Compound	Symmetry	Case	Method	Remark	Result
BCl3 on MgO(111) after fluorination, bearing 13.1 bridging F per square nanometre	-	coverage 1.09 per nm², intact	r2SCAN+rVV10	-	surface preparation energy (distortion to the adsorption geometry) 0.00 eV; deformation energy of the adsorbate 0.00 eV; interaction energy of the deformed adsorbate and surface -0.32 eV; ΔE_c,nl on adsorption (nonlocal dispersion term) -0.23 eV; change in zero-point energy upon adsorption 0.01 eV; highest normal-mode wavenumber of the adsorbate in the harmonic approximation 946 cm⁻¹
wurtzite aluminum nitride	-	(Ge_Al + Si_Al) complex, charge +1, spin 1/2, about Cs symmetry, nucleus: Ge with 4 N at 1.93 to 2.24 Å, part of the defect and with the most spin	DD-PBE0 on HSE06 geometries	this charge is never the stable one	germanium-73 quadrupole coupling constant (QCC) 18.8 MHz; net unpaired spin inside the atomic Voronoi polyhedron 0.314 electrons
monoclinic hafnium oxide	P2_1/c, monoclinic	(In_Hf + S_O) complex, charge 0, spin 1/2, on the O site with 3 Hf at a mean 2.08 Å, about C1 symmetry, nucleus: Hf with 6 O at 2.07 to 2.19 Å and 1 S at 2.46 Å, 2.46 Å from the atom with the most spin	DD-PBE0 on HSE06 geometries	this charge is never the stable one; the isotropic part lacks core polarization	¹⁷⁷Hf Fermi contact hyperfine interaction -12.2 MHz; axial part (A∥ − A_iso)/2 of the ¹⁷⁷Hf hyperfine tensor -0.59 MHz
α-quartz SiO2	P3221	S on O's site next to interstitial H, net spin 0 μB at charge +1 and 1 μB at charge 0, in a metastable form at charge 0	HISS	a lower electronic state was found; one charge is never the lowest (negative U); one vibration describes it poorly; from an extrapolated curve; such barriers missed their lab check, and real ones can be far lower	classical barrier for electron capture at charge state +1 (configuration-coordinate diagram) 0.01 eV
niobium disilicide (NbSi2)	P6_222, hexagonal	Au interstitial migration	optB86b-vdW on r2SCAN geometries	not checked against measurements	3D migration barrier 1.05 eV; solution energy at the highest saddle point, relative to bulk Au 4.99 eV
a-InGaO (In:Ga = 1:5)	-	12 O atoms (those within 4 Å of the defect) at an O vacancy (charge 0; the missing O was bonded to 3 Ga; nearest metals Ga at 1.5 Å, Ga at 1.7 Å, Ga at 1.9 Å, Ga at 3.6 Å and Ga at 3.6 Å)	r2SCAN	not checked against measurements; a learned potential made the glass	initial-state ⟨E_B(defect) − E_B(no defect)⟩ for the O 1s level of the same atoms 0.00 eV
HfF4(100) surface with one added formula unit of HfF4	-	reaction HfH* + F* + H2(g) → HfH2* + HF(g) at the added Hf atom (originally bonded to 6 F), 1.52 nm² cell	HSE06-D3(BJ)//r2SCAN+rVV10	not checked against measurements	ligand uptake energy (negative = exothermic) 1.95 eV
yttrium-doped AlN, hexagonal BN-like polymorph with planarity enforced, 8.33% cation-site doping	-	clamped to the wurtzite phase's (0001) plane at +3% biaxial strain, one quasi-random Al44Y4N48 cell	LDA	not checked against measurements	lattice parameter a 3.244 Å; lattice parameter c 4.309 Å